{"formula": "cobalt metal", "sg": "P63/mmc", "case": "interstitial S (S_i), FM, at 1 bar S2, compound formation neglected", "xc": "r²SCAN on rescaled RPBE geometries", "remark": "not checked against measurements; this functional tends to overestimate metals' moments", "common logarithm of the equilibrium S-to-host atom ratio in solid solution at 100 °C": -33.8, "common logarithm of the equilibrium S-to-host atom ratio in solid solution at 400 °C": -20.7, "common logarithm of the equilibrium S-to-host atom ratio in solid solution at 800 °C": -14.5}